Crystal	System	Method	Remark	pre-reaction coadsorption energy of the two molecules (negative values indicate binding) [eV]	ΣE(isolated products) − ΣE(isolated reactants) [eV]	rxn energy (sep. reactants → sep. products, best site found) [eV]	Reaction energy from separated reactants to adsorbed products [eV]
α-quartz SiO₂(0001) with a bare, siloxane-reconstructed surface	etch step (*O)2SiF2 + HF(g) + H2O(g) → (*O)SiF3 + *OH + H2O(g) (HF breaking the Si-O back bond, with H2O as the proton's relay; once the site has reacted with 2 HF), in-plane cell area of 1.44 nm²	rev-vdW-DF2//r²SCAN+rVV10	not checked against measurements	-0.81	-0.32	-0.55	-0.91